Calculated properties

In5Sn in C2/m ((010) biaxial strain, ε = +0.75%) was studied in DFT (PBE), where its average DOS within approximately ±0.2 eV of the Fermi level equals 0.499 states/eV per atom, its strain-induced change in total energy equals 0.288 meV per atom and its average in-plane normal stress (+ tensile, − compressive) equals 0.128 GPa. WMoSe4 in P-6m2 (-1% biaxial strain in the (0001) plane) was studied in GFN1-xTB (tight binding), where its V/N equals 19 Å³/atom. ordered AlP0.75As0.25 in Cm ((001) biaxial strain, ε = +3.6%) was studied in DFT (PBE), where its V/N equals 22 Å³/atom. Within DFT (PBEsol), Bi2RuFeO6 in C2/m (at 3 GPa) is found to have an average DOS within approximately ±0.2 eV of the Fermi level of 0.616 states/eV per atom, a spin polarization near the Fermi level of -31.74 % and a maximum local spin moment of 2.841 μB. LuScO3 in R3m was studied in mBJ, where its orientationally averaged effective hole mass (harmonic average) equals 1.125 m₀. Within GFN1-xTB (tight binding), CaF2-type cobalt disilicide (under biaxial strain of -2.25% in the (111) plane, other dimensions fixed) is found to have a strain-induced change in total energy of 17.48 meV per atom and an average in-plane normal stress (+ tensile, − compressive) of -9.882 GPa. wurtzite aluminum nitride in P6_3mc (at p = 12 GPa) was studied in DFT (LDA), where its effective mass of electrons equals 0.33 m₀. ordered Ga2Se0.5Te2.5 in Cm (in the Sb4SeTe5 lattice) was studied in rVV10 (remark: doubtful), where its average DOS within approximately ±0.2 eV of the Fermi level equals 0.442 states/eV per atom.